Compound; Space group; System; Method; Result; experimental value
Ti₃Te₄; R-3; -; DFT-PBEsol; average volume per atom 27.0 A^3/atom; -
YInPb₂O₇; Imma; -; DFT (r2SCAN); "density ρ 8.169 g/cm³; nearest-neighbor distance averaged over all atoms 2.180 Å; a-axis length 7.443 Å; lattice parameter b 7.530 Å; lattice parameter c 10.59 Å; average distance from the Pb site to its 6 nearest neighbors 2.149 Å"; -
Cd2GeO4; I4/mmm; -; DFT-PBEsol; CBM effective mass 0.15 mₑ; Cd2GeO4 (amorphous): electron mass 0.33 m_e
MgCd2Zn2O5; I-4m2; +1.6% biaxial strain in the (001) plane; DFT-PBEsol; "median optical excitation energy 4.037 eV; strain energy 1.418 meV per atom; mean in-plane stress σ∥ (positive = tensile) 1.077 GPa"; -
ScBN₂; P3m1; -; GW (G0W0 from HSE06); theoretical minimum direct band gap 3.431 eV; -
Y₂Ni₄AlSi₃; P-4m2; under biaxial strain of -1.6% in the (001) plane; PET-OMat-S (machine-learned potential); average volume per atom 15.0 A^3/atom; -
V₈Au; I4/mmm; uniaxial strain ∥ [001]: +2%, transverse dimensions constant; DFT-PBEsol; "mean density of states in a window of roughly ±0.2 eV centred on EF 1.016 states/eV per atom; strain energy 4.556 meV per atom; uniaxial stress (+ tensile, − compressive) 5.601 GPa"; -
AlPd₆Te; P4/mmm; same cell size and shape as ScPd₆Te; r²SCAN-L; mean density of states in a window of roughly ±0.2 eV centred on EF 0.659 states/eV per atom; -
InGaB2N4; I-42m; -; DFT-PBEsol; "elastic modulus C13 167.5 GPa; elastic modulus C33 446.6 GPa; elastic modulus C44 157.7 GPa; ν (Hill average) 0.255; estimated Vickers hardness (empirical correlation) 21.13 GPa; polycrystalline longitudinal sound velocity 8.453 km s⁻¹"; -
Ti3HfCN3; P4/mmm; -; DFT (r2SCAN); "a-axis length 4.333 Å; lattice parameter c 4.379 Å; density ρ 7.596 g/cm³; nearest-neighbor distance averaged over all atoms 2.167 Å"; -
Mo₂Ir₃Co₃; Pm; -; PET-OMat-S (machine-learned potential); "Voigt–Reuss–Hill shear modulus 139.8 GPa; Young's modulus E in the Hill approximation 357.8 GPa; ν (Hill average) 0.279; polycrystalline longitudinal sound velocity 5.548 km s⁻¹; transverse acoustic velocity vT in polycrystalline form 3.070 km s⁻¹; Debye temperature derived from elastic moduli 430.6 K"; -
Sc4Mn4PbSi3; I4mm; spins alternating (110) planes; hybrid DFT (HSE06); "mean density of states in a window of roughly ±0.4 eV centred on EF 0.429 states/eV per atom; largest atomic spin magnetic moment 4.198 Bohr magnetons; energy relative to the FM-initialized state 79.10 meV per Mn atom"; -
Ta3Pb; I-42m; -; PET-MAD-S 1.6 (machine-learned potential); "Voigt–Reuss–Hill shear modulus 66.09 GPa; Young's modulus E in the Hill approximation 170.9 GPa; ν (Hill average) 0.293; polycrystalline longitudinal sound velocity 3.810 km s⁻¹; transverse acoustic velocity vT in polycrystalline form 2.061 km s⁻¹; Debye temperature derived from elastic moduli 252.2 K"; -
Ag₄In₄S₆TeSe; P1; -; DFT (r2SCAN); ΔHf -0.54 eV per atom; -
Fe2Ni5Pd5; Pmm2; Pmm2 order with 67% unlike pairs; DFT-PBEsol; "mean density of states in a window of roughly ±0.4 eV centred on EF 0.985 states/eV per atom; spin polarisation in the vicinity of the Fermi level -56.58 %; largest atomic spin magnetic moment 3.087 Bohr magnetons; total energy minus that of the Pmmm configuration in which 67% of pairs are unlike 2.363 meV per atom"; -
Ba₂TiGeO₆; P4/mmm; same cell size and shape as Ba₂ZrGeO₆; HSE12s; "theoretical minimum direct band gap 3.656 eV; median optical excitation energy 9.046 eV"; -